Calculated properties

We ran r2SCAN+rVV10 on hexagonal AgI [P6_3mc] and found that its net spin moment is 0.00 μB/atom. We ran r2SCAN+rVV10 on orthorhombic TlFeBr3 [Pnma] and found that its net spin moment is 0.00 μB/atom. When BaPd [Cmcm] is calculated with r²SCAN, the net spin moment is 0.00 μB/atom. When M-type HoTaO4 is calculated with r²SCAN (remark: 4f moments left out), the net spin moment is 0.00 μB/atom. When orthorhombic Sc2HfS4 [Cmmm] is calculated with r²SCAN, the net spin moment is 0.00 μB/atom. When rhombohedral Sb10Se3 [R-3m] is calculated with r2SCAN+D4, the net spin moment is 0.00 μB/atom. We ran rev-vdW-DF2 on orthorhombic CuPS [Pnma] and found that its net spin moment is 0.00 μB/atom. When tetragonal CaFe2As2 [I4/mmm] is calculated with r²SCAN, the net spin moment is 0.00 μB/atom. When ThCr2Si2-type LaCo2P2 [I4/mmm] is calculated with r²SCAN (remark: the magnetic order is undecided), the net spin moment is 0.27 μB/atom. As measured, it has a saturation moment per atom of 0.16 μB. When MgZnSiTe4 [I-4] is calculated with r²SCAN, the net spin moment is 0.00 μB/atom. When Cu3Al [Pmmn] is calculated with r²SCAN, the net spin moment is 0.00 μB/atom. When tetragonal Gd2ReO5 [P4/n] is calculated with r²SCAN, the net spin moment is 0.00 μB/atom. We ran r²SCAN on cubic Sc3HfN4 [Pm-3m] and found that its net spin moment is 0.00 μB/atom. When cubic Rb2HgAsBr6 [Fm-3m] is calculated with r2SCAN+rVV10, the net spin moment is 0.00 μB/atom. We ran r²SCAN on monoclinic Zn2TeO5 [P2_1] and found that its net spin moment is 0.00 μB/atom. We ran r2SCAN+rVV10 on tetragonal In3SbTe2 [I4/mmm] and found that its net spin moment is 0.00 μB/atom.